Simulation summary

orthorhombic Nb15Mo [Cmmm] | MACE-MPA-0 (machine-learned potential) (remark: without LO-TO splitting) | highest Γ-point phonon frequency 223 cm-1
monoclinic ordered Mg0.25Cd0.25Zn0.5O [Pm], under biaxial strain of +2% in the (010) plane | DFT-PBEsol (remark: without LO-TO splitting) | highest Γ-point phonon frequency 568 cm-1
hexagonal MgHf5 [P-62m] | DFT-PBEsol (remark: without LO-TO splitting) | highest Γ-point phonon frequency 260 cm-1
Pd2Ni2GeTa [P4mm] | PET-OMat-S (machine-learned potential) (remark: without LO-TO splitting) | highest Γ-point phonon frequency 300 cm-1
Cu7Au [P-6m2] | SevenNet-l3i5 (machine-learned potential) (remark: without LO-TO splitting) | highest Γ-point phonon frequency 233 cm-1
MgNiN [P4/mmm] | MACE-MPA-0 (machine-learned potential) (remark: without LO-TO splitting) | highest Γ-point phonon frequency 814 cm-1
monoclinic SrO4 [P2/m] | DFT (LDA) (remark: without LO-TO splitting) | highest Γ-point phonon frequency 1367 cm-1
OsMn2Al3 [P4/mmm] | SevenNet-0 (machine-learned potential) (remark: without LO-TO splitting) | highest Γ-point phonon frequency 306 cm-1
cubic CoW3 [Fm-3m] | DFT-PBEsol (remark: without LO-TO splitting) | highest Γ-point phonon frequency 200 cm-1
orthorhombic PbGa2Se2Te2 [Cccm] | DFT-PBEsol (remark: without LO-TO splitting) | highest Γ-point phonon frequency 257 cm-1
rhombohedral TiRuO3 [R-3m] | PET-OMat-S (machine-learned potential) (remark: without LO-TO splitting) | highest Γ-point phonon frequency 730 cm-1
rhombohedral Al5N4As [R-3m] | PET-OMAD-S (machine-learned potential) (remark: without LO-TO splitting) | highest Γ-point phonon frequency 798 cm-1